Relaxed structures from a DFT study of these cases:
- N on O's site with added H near the interface of amorphous Al2O3 on amorphous InGa3Zn2O8
- N on O's site near the interface of amorphous Al2O3 on amorphous InGa3Zn2O8

They can include metastable forms and reference structures, such as a clean host or a free molecule. Learned potentials proposed many of the starting structures, and made any amorphous part.

A periodic cell (Al52Ga30HIn10NO157Zn20, charge +5, net moment 1 μB), relaxed in r2SCAN:
271
Lattice="11 0 0 0 11 0 0 0 25.3497" pbc="T T T"
Ga 8.482 4.025 0.079
In 2.572 3.594 0.213
Ga 5.304 5.062 0.248
Zn 3.79 0.761 0.765
O 7.624 9.06 0.88
O 9.034 5.566 0.992
Ga 9.449 9.102 1.02
Zn 8.149 1.114 1.117
O 5.882 3.284 1.104
O 3.657 5.372 1.111
O 6.209 6.574 1.07
Ga 3.111 7.136 1.055
O 1.394 7.784 1.2
In 0.032 6.182 1.313
Zn 0.035 2.716 1.469
O 9.049 2.858 1.453
O 3.095 2.362 1.779
Zn 1.277 10.437 1.842
O 3.182 10.373 1.922
O 9.382 10.754 1.892
O 6.682 0.75 2.346
O 9.854 7.835 2.342
O 0.223 4.421 2.542
O 4.128 7.784 2.486
O 0.694 1.224 2.557
Zn 8.383 6.503 2.633
Ga 5.942 2.406 2.7
Ga 5.705 6.915 2.84
In 7.216 9.864 3.064
Zn 9.171 3.695 3.197
Ga 3.823 9.451 3.304
Ga 2.338 1.861 3.37
O 7.173 7.824 3.431
Ga 10.204 0.408 3.49
O 0.449 9.92 3.72
O 7.236 2.99 3.932
O 0.974 6.795 3.918
Ga 10.801 8.177 3.873
O 4.559 2.549 3.963
Ga 1.012 4.883 4.145
O 5.701 5.543 4.056
Zn 4.206 4.407 4.198
O 8.813 5.332 4.164
O 5.395 9.847 4.171
O 9.719 2.023 4.332
O 3 0.501 4.518
O 1.611 3.049 4.546
O 8.595 10.775 4.562
Ga 7.869 1.57 5.037
O 2.756 5.285 4.991
O 3.159 8.795 4.972
Zn 1.783 10.167 5.237
Ga 4.505 1.266 5.362
In 7.202 4.629 5.36
Zn 2.29 7.124 5.422
O 9.804 8.052 5.374
H 5.224 6.612 5.479
O 0.12 4.796 5.85
Zn 9.742 6.185 5.83
Ga 5.026 9.012 5.811
O 6.257 0.959 5.855
Zn 10.317 3.025 5.913
O 5.158 7.204 6.257
O 8.323 2.914 6.377
In 9.01 9.676 6.405
In 2.217 3.787 6.453
O 5.292 4.319 6.586
O 6.921 9.148 6.618
O 3.591 2.175 6.744
O 0.61 10.145 6.758
O 8.087 5.795 6.936
O 4.557 10.26 7.12
O 1.548 7.307 7.224
O 0.721 2.506 7.295
Zn 6.903 7.314 7.279
Ga 6.415 10.778 7.507
Zn 1.321 0.685 7.575
O 8.289 0.222 7.707
N 4.863 4.82 7.703
O 3.493 5.009 7.745
Ga 0.574 8.654 7.947
O 9.739 8.517 8.031
In 7.904 2.238 8.303
Ga 4.171 1.779 8.413
O 5.945 1.358 8.59
Zn 2.773 6.697 8.553
O 2.909 0.441 8.792
Zn 8.457 5.291 8.824
O 4.067 8.008 8.979
Ga 3.966 9.833 8.988
Ga 0.135 2.741 9.066
O 9.497 3.488 9.118
O 7.351 7.261 9.22
O 0.004 0.895 9.303
O 7.115 3.905 9.579
Ga 5.385 4.402 9.588
Ga 9.039 7.98 9.619
O 5.801 9.961 9.553
O 0.996 9.097 9.698
O 4.148 3.022 9.786
O 1.401 3.813 9.833
O 9.728 6.303 9.978
Ga 9.64 0.136 10.313
In 5.693 7.926 10.306
Zn 1.573 10.939 10.264
O 8.16 1.263 10.383
O 1.945 6.515 10.437
Zn 6.271 0.552 10.527
O 4.958 5.853 10.576
O 9.111 9.424 10.757
In 0.202 5.255 10.914
O 3.176 9.765 10.934
Ga 2.708 3.072 10.953
In 8.518 3.149 11.245
Ga 1.91 8.346 11.232
O 2.224 1.42 11.483
Ga 3.398 5.964 11.519
O 10.506 3.32 11.784
O 10.77 0.008 11.852
O 5.286 1.088 12.063
O 3.165 4.299 12.229
O 8.226 4.896 12.286
O 6.17 7.866 12.281
Zn 3.71 0.027 12.357
Zn 7.729 6.675 12.508
O 3.169 7.477 12.512
O 0.508 8.197 12.577
Ga 9.974 9.369 12.568
Ga 1.023 0.953 12.85
O 0.39 5.389 13.005
O 8.571 8.301 13.195
O 8.246 1.78 13.387
Ga 6.349 1.606 13.497
O 6.251 3.527 13.512
Al 10.816 3.779 13.504
O 2.173 10.729 13.569
Zn 4.496 4.278 13.686
Ga 6.843 8.899 13.669
Al 0.629 6.886 13.844
O 0.824 2.37 13.942
Al 7.814 4.29 13.911
O 6.482 10.63 14.071
Al 3.543 7.399 14.244
O 9.95 10.316 14.279
O 4.696 6.093 14.424
O 9.409 3.852 14.584
O 7.581 5.86 14.739
Ga 9.24 0.991 14.785
O 2.084 6.515 14.819
O 10.417 7.276 15.023
O 3.515 9.016 14.98
O 6.267 8.029 15.211
O 5.591 1.698 15.297
O 3.435 3.718 15.291
Al 2.268 10.348 15.315
Al 10.208 9.037 15.514
Al 5.914 6.27 15.71
Al 6.357 0.197 15.758
Al 1.19 2.318 15.781
O 0.724 4.107 15.787
Al 2.276 4.998 15.754
Al 8.87 6.657 15.791
O 2.34 1.012 15.956
O 8.076 0.405 16.134
O 10.423 1.835 16.066
O 0.783 9.605 16.058
Al 4.819 3.052 16.209
O 8.71 8.449 16.213
Al 9.888 3.628 16.415
O 5.889 4.498 16.481
Al 4.252 9.045 16.608
Al 7.04 8.561 16.767
O 5.763 9.91 16.75
O 9.194 5.26 16.856
O 8.169 2.981 16.986
O 4.366 7.351 16.997
O 7.118 6.629 17.151
Al 7.487 4.601 17.326
O 3.017 10.105 17.275
O 2.58 5.263 17.463
Al 8.21 1.358 17.636
O 4.375 2.16 17.645
O 1.621 2.546 17.746
Al 2.822 1.026 17.824
Al 1.239 9.564 17.822
Al 3.078 6.852 18.102
O 1.664 7.894 18.209
O 10.453 3.484 18.309
O 6.697 0.766 18.353
Al 1.356 4.297 18.413
O 7.267 8.776 18.496
O 10.548 9.131 18.507
O 1.196 0.208 18.617
Al 0.124 1.797 18.641
O 9.549 0.839 18.673
O 0.339 5.7 18.791
Al 7.552 7.046 18.913
Al 5.241 1.658 19.134
O 7.769 4.759 19.075
Al 9.666 5.063 19.127
Al 0.016 7.447 19.092
O 9.246 6.871 19.209
Al 6.612 10.208 19.401
O 3.634 0.835 19.542
Al 9.649 10.247 19.533
O 3.685 6.79 19.742
O 5.073 9.32 19.796
O 6.196 6.507 19.902
O 2.236 4.216 20.034
O 6.041 3.006 20.093
O 0.776 1.897 20.338
Al 6.392 4.795 20.38
O 8.113 10.096 20.415
Al 1.279 0.167 20.585
O 5.859 0.526 20.611
Al 5.131 7.759 20.673
O 2.408 9.784 20.749
Al 4.102 10.497 20.704
Al 3.192 5.521 20.811
O 0.443 7.495 20.812
O 9.964 4.743 20.904
O 10.71 10.433 20.907
Al 1.666 3.057 21.256
Al 6.644 1.895 21.386
O 4.707 4.838 21.459
Al 2.003 8.127 21.626
Al 0.351 5.824 21.676
O 8.344 2.178 21.892
O 7.389 4.902 21.909
O 6.481 8.165 21.859
O 2.11 6.235 21.965
O 3.865 8.057 21.985
Al 7.734 9.331 21.975
O 3.166 2.498 22.068
Al 8.898 3.925 22.053
O 0.861 4.014 22.438
O 1.4 0.534 22.548
Al 4.472 3.54 22.618
O 9.296 8.837 22.63
Al 10.72 9.954 22.587
O 4.286 10.818 22.57
O 5.829 2.445 22.835
Al 3.047 0.98 23.002
O 7.28 10.794 23.003
O 1.051 8.831 23.062
O 10.525 6.094 23.234
Al 6.852 5.816 23.328
Al 8.525 1.095 23.358
O 10.092 0.34 23.626
Al 4.392 7.853 23.622
Al 9.55 7.442 23.684
O 9.388 3.87 23.771
Al 5.646 10.625 23.766
Al 0.107 4.293 23.972
O 5.294 6.367 23.963
O 7.869 7.05 24.112
Al 0.784 0.898 24.319
O 4.343 3.724 24.385
O 5.566 8.97 24.423
O 6.865 4.438 24.548
O 2.607 1.357 24.631
O 7.764 1.885 24.736
Al 6.023 2.534 24.709
O 3.023 7.985 24.724
O 0.427 2.586 24.916
Al 1.265 8.642 24.85
O 5.324 0.869 24.958
O 10.37 8.194 25.058
O 1.092 5.052 25.224
Al 6.742 7.881 25.269
O 0.933 10.362 25.318

A periodic cell (Al52Ga30HIn10NO157Zn20, charge +6), relaxed in r2SCAN:
271
Lattice="11 0 0 0 11 0 0 0 25.3497" pbc="T T T"
O 1.043 10.355 0.005
In 2.389 3.519 0.108
Ga 8.576 3.983 0.092
Ga 5.29 5.013 0.352
Zn 3.842 0.932 0.883
O 9.077 5.573 0.904
Ga 3.088 7.187 1.024
O 7.594 8.972 0.951
Ga 9.42 9.062 1.022
O 6.289 6.507 1.14
Zn 8.203 1.099 1.171
O 5.795 3.196 1.207
O 1.384 7.842 1.213
O 3.68 5.456 1.309
In 0.036 6.178 1.366
O 9.038 2.852 1.51
Zn 0.046 2.641 1.617
Zn 1.281 10.37 1.87
O 9.415 10.704 1.897
O 3.007 2.775 1.98
O 9.78 7.776 2.336
O 4.23 8.037 2.26
O 6.771 0.694 2.406
O 3.155 10.877 2.37
O 0.18 4.405 2.536
Zn 8.22 6.509 2.452
O 0.758 1.136 2.636
Ga 5.926 2.283 2.824
Ga 5.575 6.883 2.843
Zn 3.779 4.338 3.109
Zn 9.14 3.698 3.235
In 7.248 9.815 3.155
Ga 3.897 9.509 3.313
Ga 10.233 0.353 3.505
Ga 2.455 1.66 3.499
O 6.993 7.79 3.56
O 5.428 5.294 3.724
O 0.444 9.794 3.681
O 0.99 6.753 3.851
Ga 10.742 8.073 3.871
O 4.453 2.086 3.963
O 8.634 5.368 4.019
O 7.132 2.943 4.098
Ga 0.97 4.819 4.136
O 9.691 2.008 4.23
O 5.374 10.044 4.29
O 1.514 2.92 4.528
O 8.682 10.722 4.624
O 2.814 5.128 4.732
O 3.268 8.661 4.883
O 2.744 0.505 5.139
Ga 7.951 1.556 5.126
In 6.935 4.792 5.109
Zn 1.735 9.829 5.185
Zn 2.393 6.954 5.321
O 9.73 7.967 5.351
Ga 4.627 0.977 5.503
O 0.026 4.775 5.75
Zn 9.619 6.078 5.731
Zn 10.496 2.9 5.845
Ga 5.117 8.985 5.834
O 6.435 0.892 6.05
In 2.492 3.64 6.213
O 8.616 2.653 6.495
O 5.127 7.245 6.513
In 9.138 9.659 6.455
O 7.018 9.133 6.61
O 5.217 4.393 6.731
O 0.575 10.112 6.721
O 3.895 2.218 6.804
O 7.958 5.641 6.808
Zn 1.76 0.69 7.048
O 1.681 7.321 7.135
O 4.625 10.259 7.108
O 0.963 2.485 7.213
Zn 7.053 7.299 7.23
H 4.661 7.421 7.381
Ga 6.497 10.66 7.673
N 4.752 4.842 7.759
O 3.477 5.031 7.756
Ga 0.621 8.623 7.878
O 9.802 8.353 7.992
O 8.418 10.995 8.087
In 7.932 2.183 8.351
Ga 4.246 1.732 8.509
O 2.941 0.406 8.718
O 6.004 1.285 8.696
Zn 2.597 6.737 8.69
Zn 8.49 5.185 8.755
Ga 0.213 2.658 8.909
O 4.114 7.935 8.873
Ga 3.948 9.785 9.022
O 10.955 0.85 9.165
O 9.566 3.414 9.175
O 7.387 7.17 9.176
O 7.131 3.888 9.514
O 5.822 9.896 9.538
Ga 9.089 7.861 9.597
O 1.101 9.036 9.616
O 4.169 3.049 9.81
O 1.396 3.783 9.788
Ga 5.455 4.372 9.812
Ga 9.481 0.009 9.908
O 9.77 6.189 9.913
Zn 1.46 10.959 10.095
In 5.748 7.867 10.28
O 8.141 1.228 10.449
O 1.943 6.504 10.509
Zn 6.293 0.489 10.593
O 4.928 5.862 10.64
O 9.111 9.349 10.656
Ga 2.666 3.064 10.936
In 0.201 5.164 10.936
O 3.227 9.724 10.88
In 8.71 3.03 11.292
Ga 1.912 8.383 11.261
O 2.201 1.383 11.39
Ga 3.379 5.976 11.627
O 10.728 0.004 11.694
O 10.64 3.301 11.917
O 5.248 1.059 12.065
O 3.131 4.274 12.236
O 8.219 4.803 12.235
O 6.237 7.826 12.247
Zn 3.632 0.044 12.301
Zn 7.804 6.618 12.539
Ga 9.964 9.44 12.468
O 3.152 7.511 12.578
O 0.506 8.253 12.55
Ga 0.926 0.956 12.731
O 0.432 5.437 13.013
O 8.62 8.312 13.156
Ga 6.296 1.625 13.486
O 8.201 1.951 13.469
O 6.182 3.536 13.5
O 2.097 10.735 13.488
Ga 6.884 8.894 13.623
Al 10.954 3.827 13.656
Zn 4.439 4.262 13.712
Al 0.67 6.95 13.817
Al 7.837 4.156 13.86
O 0.835 2.282 13.958
O 6.569 10.639 14.034
O 9.92 10.392 14.23
Al 3.564 7.449 14.326
O 4.683 6.092 14.398
O 9.44 3.876 14.603
O 7.628 5.82 14.662
Ga 9.257 1.06 14.805
O 2.089 6.565 14.853
O 10.444 7.328 14.988
O 3.495 9.107 14.995
O 6.273 8.002 15.149
Al 2.209 10.391 15.223
O 5.57 1.673 15.29
O 3.421 3.742 15.35
Al 10.175 9.088 15.453
O 0.726 4.117 15.611
Al 5.999 6.217 15.576
Al 6.383 0.183 15.719
Al 8.917 6.668 15.71
Al 1.223 2.316 15.775
Al 2.257 5.035 15.765
O 2.369 1.003 15.962
O 0.75 9.665 16.034
O 8.082 0.462 16.146
O 10.445 1.879 16.121
Al 4.83 3.042 16.21
O 8.687 8.448 16.163
Al 9.894 3.671 16.404
O 5.924 4.48 16.416
Al 4.197 9.123 16.649
Al 7.008 8.527 16.735
O 5.765 9.905 16.709
O 9.219 5.316 16.837
O 8.2 3.034 17.029
O 4.231 7.422 16.963
O 7.067 6.614 17.119
Al 7.489 4.651 17.31
O 2.99 10.134 17.398
O 2.397 5.343 17.485
Al 8.182 1.403 17.654
O 4.388 2.183 17.666
O 1.628 2.596 17.723
Al 2.825 1.043 17.843
Al 1.193 9.632 17.807
Al 2.995 6.919 18.096
O 1.542 7.921 18.198
O 10.528 3.629 18.299
O 6.679 0.792 18.379
Al 1.375 4.318 18.549
O 7.223 8.757 18.475
O 10.488 9.242 18.505
O 1.163 0.271 18.628
Al 0.132 1.859 18.621
O 9.531 0.959 18.711
Al 7.531 7.029 18.887
O 7.738 4.832 19.07
O 9.262 6.88 19.118
Al 10.962 7.573 19.117
Al 5.231 1.703 19.176
Al 9.644 5.078 19.178
O 0.427 5.721 19.317
Al 6.59 10.213 19.373
O 3.608 0.906 19.587
Al 9.635 10.361 19.557
O 3.703 6.811 19.694
O 5.037 9.371 19.786
O 2.396 4.159 20.046
O 6.221 6.558 19.976
O 6.032 3.044 20.164
O 0.795 1.982 20.33
Al 6.376 4.836 20.438
O 8.085 10.131 20.397
Al 1.279 0.249 20.591
O 5.83 0.56 20.65
Al 5.103 7.812 20.668
Al 4.103 10.56 20.731
Al 3.203 5.566 20.799
O 0.325 7.768 20.828
O 2.4 9.864 20.787
O 9.835 4.727 20.931
O 10.685 10.572 20.937
Al 1.72 3.083 21.296
Al 0.276 5.953 21.36
Al 6.598 1.916 21.467
O 4.696 4.914 21.545
Al 1.955 8.208 21.618
O 2.003 6.322 21.793
O 6.381 8.298 21.901
O 8.312 2.172 21.964
O 7.345 4.881 21.988
O 3.821 8.05 21.981
Al 7.682 9.403 21.969
Al 8.854 3.901 22.102
O 3.193 2.535 22.157
O 0.889 4.06 22.422
O 1.41 0.625 22.615
O 9.241 8.906 22.622
Al 10.691 9.98 22.576
O 4.285 10.838 22.628
Al 4.463 3.611 22.707
O 5.803 2.486 22.936
O 10.521 6.236 23.041
O 7.256 10.834 23.046
Al 3.064 1.012 23.066
O 1.038 8.901 23.07
Al 8.537 1.08 23.406
Al 6.859 5.759 23.436
Al 9.516 7.505 23.644
Al 4.41 7.878 23.602
O 10.098 0.321 23.691
O 9.452 3.962 23.781
Al 0.088 4.688 23.796
Al 5.633 10.633 23.824
O 5.341 6.425 24.079
O 7.867 7.052 24.114
Al 0.783 0.885 24.381
O 4.26 3.847 24.467
O 5.534 8.989 24.486
O 2.679 1.378 24.728
O 6.861 4.385 24.655
O 2.996 7.953 24.682
O 7.817 1.898 24.787
Al 6.082 2.521 24.794
Al 1.247 8.649 24.831
O 10.362 8.219 25.032
O 5.357 0.869 25.051
O 0.456 2.496 25.095
O 1.08 5.155 25.167
Al 6.693 7.839 25.277

A periodic cell (Al52Ga30HIn10NO157Zn20, charge +4), relaxed in r2SCAN:
271
Lattice="11 0 0 0 11 0 0 0 25.3497" pbc="T T T"
Ga 8.514 4.05 0.123
In 2.44 3.601 0.16
Ga 5.286 5.08 0.314
Zn 3.823 0.935 0.868
O 9.077 5.631 0.918
O 7.6 9.091 0.927
Ga 3.073 7.247 1.044
Ga 9.419 9.131 1.049
O 6.226 6.606 1.082
Zn 8.188 1.132 1.176
O 5.809 3.231 1.198
O 3.637 5.484 1.217
O 1.365 7.897 1.216
O 9.007 2.907 1.514
In 0.05 6.206 1.462
Zn 0.01 2.682 1.609
Zn 1.284 10.386 1.864
O 9.473 10.791 1.864
O 3.032 2.798 1.989
O 9.756 7.83 2.348
O 4.176 8.064 2.317
O 3.17 10.828 2.28
O 6.763 0.728 2.415
Zn 8.216 6.54 2.493
O 0.79 1.185 2.597
O 0.18 4.392 2.561
Ga 5.945 2.345 2.839
Ga 5.559 6.932 2.83
Zn 3.761 4.394 3.044
In 7.215 9.878 3.225
Zn 9.027 3.719 3.3
Ga 3.834 9.551 3.396
Ga 10.261 0.395 3.497
Ga 2.485 1.666 3.503
O 5.435 5.271 3.533
O 6.991 7.85 3.487
O 0.45 9.824 3.689
O 0.92 6.749 3.789
Ga 10.715 8.115 3.89
O 4.485 2.062 3.961
O 7.144 2.977 4.126
O 8.469 5.394 4.051
O 9.728 2.043 4.201
Ga 0.984 4.763 4.166
O 5.345 10.036 4.363
O 1.626 2.916 4.606
O 2.816 5.178 4.648
O 8.709 10.744 4.616
O 2.811 0.352 4.924
O 3.263 8.602 4.936
Ga 7.977 1.582 5.132
In 6.708 4.865 5.195
Zn 2.287 6.939 5.315
Zn 1.716 9.781 5.254
Ga 4.689 0.834 5.421
O 9.711 8.001 5.368
O 10.957 4.789 5.689
Zn 9.553 6.073 5.671
Zn 10.601 2.883 5.864
Ga 5.098 8.845 5.892
O 6.472 0.877 6.048
O 5.473 7.039 6.082
In 2.813 3.676 6.2
O 8.741 2.554 6.505
In 9.154 9.708 6.494
O 5.233 4.173 6.616
O 7.04 9.138 6.623
O 3.751 1.897 6.748
O 8.012 5.631 6.837
H 5.054 6.395 6.81
O 0.614 10.197 6.772
Zn 1.894 0.76 7.016
O 1.656 7.415 7.107
O 4.642 10.167 7.113
O 1.057 2.532 7.209
Zn 7.167 7.319 7.228
N 4.877 5.125 7.612
O 3.409 5.036 7.715
Ga 6.504 10.633 7.689
Ga 0.64 8.685 7.926
O 9.824 8.383 8.015
O 8.423 10.995 8.129
In 7.926 2.183 8.309
Ga 4.274 1.725 8.472
Zn 2.719 6.682 8.534
O 6.022 1.27 8.674
Zn 8.554 5.202 8.683
O 2.987 0.38 8.774
Ga 0.25 2.674 8.867
O 4.112 7.954 8.922
O 9.598 3.452 9.085
Ga 3.968 9.774 9.059
O 10.967 0.889 9.224
O 7.42 7.225 9.179
Ga 5.403 4.487 9.4
O 7.139 3.914 9.46
Ga 9.111 7.893 9.624
O 5.839 9.908 9.574
O 4.207 3.058 9.727
O 1.05 9.082 9.675
O 1.414 3.766 9.808
Ga 9.504 0.076 10.004
O 9.749 6.199 9.966
Zn 1.493 10.991 10.104
In 5.757 7.845 10.267
O 1.973 6.525 10.426
O 8.139 1.292 10.481
Zn 6.3 0.524 10.594
O 5.005 5.824 10.587
O 9.127 9.383 10.696
Ga 2.75 3.064 10.883
In 0.271 5.188 10.877
O 3.212 9.729 10.929
In 8.608 3.233 11.086
Ga 1.922 8.36 11.236
O 2.226 1.411 11.416
Ga 3.433 5.969 11.502
O 10.709 0.042 11.766
O 10.531 3.316 11.822
O 5.253 1.054 12.091
O 3.142 4.296 12.188
Zn 3.626 0.048 12.319
O 8.185 4.8 12.315
O 6.223 7.824 12.259
O 3.159 7.454 12.543
Ga 9.976 9.432 12.491
Zn 7.758 6.597 12.57
O 0.522 8.242 12.566
Ga 0.943 1.008 12.746
O 0.437 5.415 12.979
O 8.624 8.287 13.171
Ga 6.276 1.636 13.516
Al 10.849 3.819 13.504
O 2.088 10.784 13.535
O 6.146 3.533 13.57
Ga 6.891 8.884 13.626
O 8.161 2.022 13.662
Zn 4.41 4.283 13.677
Al 0.663 6.916 13.809
O 0.839 2.391 13.939
Al 7.843 4.064 13.914
O 6.595 10.63 14.045
Al 3.545 7.425 14.281
O 9.894 10.359 14.267
O 4.664 6.083 14.452
O 9.5 3.958 14.633
O 7.611 5.761 14.73
Ga 9.24 1.023 14.856
O 2.08 6.545 14.852
O 10.44 7.283 14.992
O 3.472 9.072 14.991
O 6.29 7.984 15.157
O 5.545 1.637 15.32
O 3.402 3.714 15.329
Al 2.198 10.389 15.259
Al 10.168 9.043 15.464
Al 5.993 6.199 15.61
Al 6.39 0.164 15.727
Al 8.921 6.613 15.728
Al 1.21 2.351 15.767
Al 2.288 5.035 15.795
O 0.751 4.133 15.854
O 2.327 1.021 15.974
O 10.445 1.869 16.104
O 0.736 9.638 16.057
O 8.081 0.403 16.2
Al 4.811 3.031 16.205
O 8.697 8.393 16.199
Al 9.919 3.668 16.435
O 5.893 4.463 16.468
Al 4.194 9.115 16.635
Al 7.005 8.508 16.744
O 5.76 9.892 16.708
O 9.201 5.296 16.911
O 8.183 3.006 17.007
O 4.285 7.444 17.032
O 7.048 6.602 17.16
Al 7.472 4.622 17.334
O 2.983 10.15 17.355
O 2.562 5.311 17.509
Al 8.18 1.388 17.674
O 4.367 2.174 17.671
Al 2.805 1.049 17.846
O 1.626 2.567 17.792
Al 1.194 9.61 17.825
Al 3.034 6.915 18.126
O 1.601 7.937 18.239
O 10.461 3.53 18.341
O 6.67 0.789 18.4
Al 1.351 4.325 18.446
O 7.218 8.772 18.483
O 10.504 9.185 18.538
O 1.155 0.242 18.659
O 9.524 0.903 18.723
Al 0.117 1.839 18.662
O 0.341 5.733 18.897
Al 7.515 7.047 18.907
O 7.735 4.786 19.096
Al 9.647 5.095 19.134
Al 10.973 7.498 19.111
Al 5.216 1.69 19.171
O 9.214 6.896 19.217
Al 6.585 10.213 19.393
O 3.6 0.889 19.596
Al 9.631 10.308 19.567
O 3.661 6.832 19.763
O 5.036 9.367 19.814
O 6.184 6.544 19.954
O 2.236 4.233 20.073
O 6.01 3.037 20.15
O 0.761 1.944 20.382
Al 6.369 4.828 20.418
O 8.081 10.114 20.419
Al 1.263 0.219 20.604
O 5.824 0.554 20.664
Al 5.094 7.801 20.683
Al 4.087 10.552 20.747
Al 3.168 5.559 20.828
O 0.384 7.578 20.837
O 2.387 9.845 20.804
O 9.918 4.774 20.927
O 10.683 10.508 20.954
Al 1.647 3.102 21.31
Al 6.595 1.926 21.449
O 4.679 4.886 21.506
Al 0.302 5.886 21.642
Al 1.966 8.178 21.637
O 8.306 2.201 21.942
O 2.057 6.285 21.949
O 6.408 8.246 21.898
O 7.355 4.916 21.965
O 3.825 8.09 21.999
Al 7.689 9.378 21.987
Al 8.87 3.943 22.08
O 3.143 2.566 22.157
O 0.833 4.069 22.482
O 1.391 0.618 22.638
O 9.248 8.882 22.646
Al 10.676 9.992 22.619
O 4.257 10.869 22.635
Al 4.452 3.611 22.691
O 5.795 2.494 22.914
O 7.25 10.832 23.041
Al 3.037 1.045 23.082
O 1.016 8.883 23.067
O 10.492 6.16 23.226
Al 8.505 1.119 23.404
Al 6.835 5.813 23.4
Al 4.386 7.878 23.62
O 10.072 0.366 23.689
Al 9.512 7.497 23.714
O 9.374 3.914 23.793
Al 5.62 10.656 23.813
Al 0.057 4.47 23.98
O 5.269 6.384 23.996
O 7.834 7.09 24.13
Al 0.755 0.95 24.379
O 4.29 3.817 24.46
O 5.529 9.001 24.463
O 6.845 4.439 24.637
O 2.628 1.453 24.738
O 2.987 8.012 24.7
O 7.763 1.9 24.789
Al 6.039 2.554 24.791
Al 1.227 8.689 24.841
O 5.313 0.895 25.023
O 0.413 2.634 25.011
O 10.347 8.297 25.049
O 1.073 5.169 25.245
Al 6.721 7.934 25.3
O 1.026 10.412 25.334
